1. FLi: HSEsol ε∞ 1.99; vs measured: electronic permittivity = 2
2. beta-Ag₂MoO₄: r²SCANh ε∞ 4.39
3. F₄GdLi in I4₁/a, geometry: r2SCAN: DFT-PBEsol (remark: on the structure from r²SCAN) ε∞ 2.47
4. thenardite (Na₂O₄S), geometry: r2SCAN: r²SCAN with independent particles and HSE06's gap ε∞ 2.29